First-principles data

Formula  Symmetry  Case  Method  Remark  ⁶⁷Zn Fermi contact parameter a [MHz]  Zn-67 anisotropic HFCC A$_{dip}$ (A∥ = A$_{iso}$ + 2A_dip) [MHz]
monoclinic Ga$_{2}$O$_{3}$  -  Zn-Li pair ($\mathrm{Zn_{Ga}}$–$\mathrm{Li_{i}}$), charge +1, spin 1/2, on the Ga site with 4 O at a mean 1.84 Å, about C1 symmetry, nucleus: Zn with 4 O at 1.85 to 2.02 Å and 1 Li at 2.27 Å, part of the defect, 1.92 Å from the atom with the most spin  PBEsol on HSE06 geometries  the isotropic part lacks core polarization  -12.6  -1.75
wurtzite ZnO  -  Ag-Na pair ($\mathrm{Ag_{Zn}}$–$\mathrm{Na_{Zn}}$), charge 0, spin 1, about Cs symmetry, nucleus: Zn with 4 O at 1.95 to 1.96 Å, 3.35 Å from the atom with the most spin, mean of 2 alike  r2SCAN on HSE06 geometries  the isotropic part lacks core polarization  -5.99  -0.80
c-In$_{2}$O$_{3}$  -  Zn-Zn pair ($\mathrm{Zn_{In}}$–$\mathrm{Zn_{In}}$), charge -1, spin 1/2, on the In site with 6 O at a mean 2.18 Å and the In site with 6 O at a mean 2.19 Å, about C1 symmetry, nucleus: Zn with 5 O at 2.05 to 2.16 Å, part of the defect, 2.58 Å from the atom with the most spin  DD-PBE0 on HSE06 geometries  this charge is never the stable one; the isotropic part lacks core polarization  -14.4  1.29
InGaZnO$_{4}$  P2/m  W-vacancy pair ($\mathrm{W_{In}}$–$\mathrm{v_{Zn}}$), Ga and Zn ordered in rows, charge 0, spin 1/2, on the In site with 6 O at a mean 2.19 Å, about C1 symmetry, nucleus: Zn with 5 O at 1.96 to 2.18 Å, 3.19 Å from the atom with the most spin  DD-PBE0 on HSE06 geometries  sensitive to the k-mesh; rough, as it's sensitive to the k-mesh; the isotropic part lacks core polarization  22.8  0.30
α-Al2O3  R-3c  Y on Al's site next to Zn on Al's site, charge +2, spin 3/2, about C1 symmetry, nucleus: Zn with 4 O at 1.88 to 2.05 Å, part of the defect, 2.49 Å from the atom with the most spin  PBEsol on HSE06 geometries  the ground state is unsure; the isotropic part lacks core polarization  -6.53  -1.43
rutile SnO2  P42/mnm  Zn on Sn's site next to Zn on Sn's site, charge -3, spin 1/2, about Cs symmetry, nucleus: Zn with 6 O at 2.05 to 2.21 Å, part of the defect, 2.21 Å from the atom with the most spin  DD-PBE0 on HSE06 geometries  the isotropic part lacks core polarization  -7.68  -0.33
cubic GaAs  -  Zn-vacancy pair ($\mathrm{Zn_{Ga}}$–$\mathrm{v_{As}}$), charge +1, spin 1/2, about Cs symmetry, nucleus: Zn with 3 As at 2.39 Å, part of the defect, 4.26 Å from the atom with the most spin  r2SCAN on HSE06 geometries  this charge is never the stable one; the isotropic part lacks core polarization  1.77  0.98
wurtzite GaN  P6$_{3}$mc  Cd-Zn pair ($\mathrm{Cd_{Ga}}$–$\mathrm{Zn_{Ga}}$), charge 0, spin 1, about C1 symmetry, nucleus: Zn with 4 N at 2.00 to 2.02 Å, part of the defect, 2.02 Å from the atom with the most spin  r2SCAN on HSE06 geometries  the isotropic part lacks core polarization  -18.4  -2.56
wurtzite AlN  -  S-Zn pair ($\mathrm{S_{N}}$–$\mathrm{Zn_{Al}}$), charge +1, spin 1/2, about Cs symmetry, nucleus: Zn with 3 N at 1.91 to 2.14 Å and 1 S at 2.23 Å, part of the defect, 2.14 Å from the atom with the most spin  DD-PBE0 on HSE06 geometries  the isotropic part lacks core polarization  -51.3  9.29